Compound	Space group	Theory	Result
MnAl2O4	Pnma	r2SCAN+U	calculated band gap 3.1 eV
RbNaCoMnSe3	P-1	r2SCAN	largest atomic moment 4.10 μB; magnetisation 0.00 T; lead of parallel spins over the best other order -196 meV per magnetic atom
GaGeBi2	P3	r2SCAN+rVV10	density 7.49 g/cm³; energy above competing phases 70 meV/atom; cohesive energy 2.98 eV/atom; states at Fermi level 0.14 per eV per atom
Ta2Mn3Co	R-3m	r2SCAN	density 11.80 g/cm³; energy above competing phases 66 meV/atom; cohesive energy 5.14 eV/atom; states at Fermi level 0.46 per eV per atom